{"compound": "amorphous In-Ga-Zn oxide (In:Ga:Zn = 2:2:1)", "system": "Ga atom (bonded to 5 O; 3.04 Å from the defect) at interstitial H (charge +1; as a hydroxyl; nearest metals Zn at 2.3 Å, Zn at 2.5 Å, In at 2.7 Å, Ga at 2.9 Å and Ga at 3.0 Å)", "method": "LAK on r2SCAN geometries", "remark": "such values missed their lab check; a learned potential made the glass; includes a lasting rearrangement of the glass", "quadrupole coupling C_Q of ⁷¹Ga [MHz]": -10.3}
{"compound": "am-InGaZnO4", "system": "Ga atom (bonded to 4 O; 3.85 Å from the defect) at an O vacancy (charge 0; the missing O was bonded to 1 In, 2 Ga and 1 Zn; nearest metals Ga at 1.5 Å, Ga at 1.7 Å, Zn at 2.2 Å, In at 2.4 Å and Ga at 3.5 Å)", "method": "LAK on r2SCAN geometries", "remark": "such values missed their lab check; a learned potential made the glass", "quadrupole coupling C_Q of ⁷¹Ga [MHz]": 27.9}
{"compound": "amorphous In-Ga-Zn-O (In:Ga:Zn = 4:1:1)", "system": "Ga atom (bonded to 4 O at 1.80 to 1.91 Å), pristine structure from quench run 1", "method": "r2SCAN with semicore states", "remark": "such values missed their lab check; a learned potential made the glass", "quadrupole coupling C_Q of ⁷¹Ga [MHz]": 26.1}
{"compound": "amorphous In-Ga-Zn oxide (In:Ga:Zn = 2:1:2)", "system": "Ga atom (bonded to 4 O at 1.82 to 1.88 Å) (the higher in coupling of 2 such), defect-free, quenched sample 1", "method": "r2SCAN with semicore states", "remark": "such values missed their lab check; a learned potential made the glass", "quadrupole coupling C_Q of ⁷¹Ga [MHz]": -12.5}
{"compound": "amorphous In-Ga-Zn-O (In:Ga:Zn = 4:2:3)", "system": "Ga atom (bonded to 5 O; 3.95 Å from the defect) at an O vacancy (charge 0; the missing O was bonded to 3 In and 1 Zn; nearest metals In at 1.9 Å, In at 2.2 Å, Zn at 2.3 Å, In at 2.3 Å and Zn at 3.2 Å)", "method": "HSE06 on r2SCAN geometries", "remark": "such values missed their lab check; a learned potential made the glass; it may ionize in a larger cell", "quadrupole coupling C_Q of ⁷¹Ga [MHz]": -6.0}
{"compound": "amorphous In-Ga-Zn-O (In:Ga:Zn = 1:3:6)", "system": "Ga atom (neighbours O at 1.85, 1.92 and 1.92 Å; H at 1.56 Å; nearest metal Zn at 2.82 Å; 1.56 Å from the defect) at an O vacancy holding one H (charge -1; as H on metal; the missing O was bonded to 1 Ga and 3 Zn; nearest metals Ga at 1.7 Å, Zn at 2.0 Å, Zn at 2.7 Å, Zn at 3.1 Å and Zn at 3.2 Å)", "method": "HSE06 on r2SCAN geometries", "remark": "such values missed their lab check; a learned potential made the glass; it may ionize in a larger cell; metals trap two of the electrons, and in HSE06 such forms are almost never as stable as charge +1", "quadrupole coupling C_Q of ⁷¹Ga [MHz]": -20.2, "field-gradient asymmetry η": 0.20}
{"compound": "amorphous In-Ga-Zn-O (In:Ga:Zn = 1:3:2)", "system": "Ga atom (bonded to 4 O; 3.93 Å from the defect) at an O vacancy holding one H (charge +1; as H on metal; the missing O was bonded to 2 Ga and 1 Zn; nearest metals Ga at 1.7 Å, Zn at 1.9 Å, Ga at 2.1 Å, Ga at 2.9 Å and In at 3.5 Å)", "method": "LAK on r2SCAN geometries", "remark": "such values missed their lab check; a learned potential made the glass", "quadrupole coupling C_Q of ⁷¹Ga [MHz]": -17.3}
{"compound": "amorphous In-Ga-Zn-O (In:Ga:Zn = 2:1:1)", "system": "Ga atom (bonded to 4 O; 3.32 Å from the defect) at an O vacancy holding one H (charge -1; as H on metal; the missing O was bonded to 1 In, 1 Ga and 1 Zn; nearest metals In at 2.2 Å, In at 2.6 Å, Ga at 3.3 Å, Zn at 3.6 Å and Ga at 3.8 Å)", "method": "LAK on r2SCAN geometries", "remark": "such values missed their lab check; a learned potential made the glass; it may ionize in a larger cell; metals trap two of the electrons, and in HSE06 such forms are almost never as stable as charge +1; includes a lasting rearrangement of the glass", "quadrupole coupling C_Q of ⁷¹Ga [MHz]": -19.4}
{"compound": "amorphous In-Ga-O with In:Ga = 1:5", "system": "Ga atom (bonded to 5 O at 1.90 to 2.03 Å), pristine structure from quench run 1", "method": "HSE06 on r2SCAN geometries", "remark": "such values missed their lab check; a learned potential made the glass", "quadrupole coupling C_Q of ⁷¹Ga [MHz]": -21.8}
{"compound": "amorphous In-Ga-Zn-O (In:Ga:Zn = 5:1:3)", "system": "Ga atom (bonded to 5 O; 3.11 Å from the defect) at an O vacancy (charge +2; the missing O was bonded to 3 In; nearest metals In at 2.1 Å, In at 2.4 Å, In at 2.5 Å, Ga at 3.1 Å and Zn at 3.5 Å)", "method": "HSE06 on r2SCAN geometries", "remark": "such values missed their lab check; a learned potential made the glass", "quadrupole coupling C_Q of ⁷¹Ga [MHz]": -11.5}
{"compound": "amorphous Ga2O3", "system": "Ga atom (bonded to 5 O; 3.93 Å from the defect) at an O vacancy holding one H (charge +1; as H on metal; the missing O was bonded to 3 Ga; nearest metals Ga at 1.7 Å, Ga at 1.9 Å, Ga at 2.5 Å, Ga at 3.1 Å and Ga at 3.5 Å)", "method": "HSE06 on r2SCAN geometries", "remark": "such values missed their lab check; a learned potential made the glass", "quadrupole coupling C_Q of ⁷¹Ga [MHz]": -12.9}
{"compound": "amorphous In-Ga oxide (In:Ga = 1:2)", "system": "Ga atom (bonded to 4 O at 1.81 to 1.89 Å) (the 2nd highest in coupling of 3 such), defect-free, quenched sample 2", "method": "r2SCAN with semicore states", "remark": "such values missed their lab check; a learned potential made the glass", "quadrupole coupling C_Q of ⁷¹Ga [MHz]": -17.0}
{"compound": "amorphous Ga-Zn oxide (Ga:Zn = 5:1)", "system": "Ga atom (bonded to 5 O; 3.28 Å from the defect) at an O vacancy (charge 0; the missing O was bonded to 2 Ga and 2 Zn; nearest metals Zn at 1.6 Å, Ga at 1.6 Å, Zn at 2.2 Å, Ga at 2.3 Å and Ga at 3.2 Å)", "method": "HSE06 on r2SCAN geometries", "remark": "such values missed their lab check; a learned potential made the glass", "quadrupole coupling C_Q of ⁷¹Ga [MHz]": -22.6}
{"compound": "amorphous In-Ga-Zn-O (In:Ga:Zn = 1:1:2)", "system": "Ga atom (neighbours O at 1.82, 1.85 and 1.89 Å; H at 1.56 Å; nearest metal Ga at 2.97 Å; 1.56 Å from the defect) at interstitial H (charge -1; as H on metal; nearest metals Ga at 1.6 Å, Zn at 2.1 Å, Ga at 2.6 Å, Zn at 2.7 Å and Ga at 3.1 Å)", "method": "HSE06 on r2SCAN geometries", "remark": "such values missed their lab check; a learned potential made the glass; usually not the lowest form at this charge", "quadrupole coupling C_Q of ⁷¹Ga [MHz]": -16.5, "field-gradient asymmetry η": 0.38}
{"compound": "amorphous In-Ga-Zn-O (In:Ga:Zn = 1:2:1)", "system": "Ga atom (bonded to 4 O at 1.86 to 1.87 Å), pristine structure from quench run 4", "method": "r2SCAN with semicore states", "remark": "such values missed their lab check; a learned potential made the glass", "quadrupole coupling C_Q of ⁷¹Ga [MHz]": -5.3}
{"compound": "amorphous Ga-Zn-O with Ga:Zn = 1:1", "system": "Ga atom (bonded to 5 O; 2.36 Å from the defect) at interstitial H (charge -1; as a hydroxyl; nearest metals Ga at 2.4 Å, Zn at 2.4 Å, Zn at 2.7 Å, Zn at 3.1 Å and Zn at 3.2 Å)", "method": "r²SCAN", "remark": "such values missed their lab check; a learned potential made the glass; metals trap two of the electrons, and in HSE06 such forms are almost never as stable as charge +1; includes a lasting rearrangement of the glass", "quadrupole coupling C_Q of ⁷¹Ga [MHz]": -15.7, "field-gradient asymmetry η": 0.72}
{"compound": "amorphous Ga-Zn-O with Ga:Zn = 1:2", "system": "Ga atom (bonded to 4 O at 1.83 to 1.88 Å) (the 2nd highest in coupling of 3 such), pristine structure from quench run 2", "method": "HSE06 on r2SCAN geometries", "remark": "such values missed their lab check; a learned potential made the glass; the sign means little, as η is near 1", "quadrupole coupling C_Q of ⁷¹Ga [MHz]": 13.8}
{"compound": "amorphous In-Ga-Zn oxide (In:Ga:Zn = 3:2:1)", "system": "Ga atom (bonded to 4 O; 3.84 Å from the defect) at an O vacancy (charge +2; the missing O was bonded to 4 In; nearest metals In at 2.4 Å, In at 2.6 Å, In at 2.6 Å, In at 2.7 Å and Ga at 3.8 Å)", "method": "r²SCAN", "remark": "such values missed their lab check; a learned potential made the glass", "quadrupole coupling C_Q of ⁷¹Ga [MHz]": -13.6, "field-gradient asymmetry η": 0.52}
{"compound": "amorphous In-Ga-Zn-O (In:Ga:Zn = 3:1:1)", "system": "Ga atom (neighbours O at 1.93, 1.94, 1.98 and 1.98 Å; H at 1.74 Å; nearest metal In at 3.12 Å; 1.58 Å from the defect) at an O vacancy holding one H (charge +1; as H on metal; the missing O was bonded to 2 In and 1 Ga; nearest metals Ga at 1.6 Å, In at 2.2 Å, In at 2.6 Å, In at 3.2 Å and In at 3.6 Å)", "method": "LAK on r2SCAN geometries", "remark": "such values missed their lab check; a learned potential made the glass", "quadrupole coupling C_Q of ⁷¹Ga [MHz]": 12.9, "field-gradient asymmetry η": 0.40}
{"compound": "amorphous Ga-Zn-O with Ga:Zn = 2:1", "system": "Ga atom (bonded to 4 O; to 5 O without the defect; 2.32 Å from the defect) at an O vacancy holding one H (charge +1; as H on metal; the missing O was bonded to 3 Ga; nearest metals Ga at 1.8 Å, Ga at 2.0 Å, Ga at 2.3 Å, Zn at 3.2 Å and Ga at 3.3 Å)", "method": "LAK on r2SCAN geometries", "remark": "such values missed their lab check; a learned potential made the glass", "quadrupole coupling C_Q of ⁷¹Ga [MHz]": -12.9}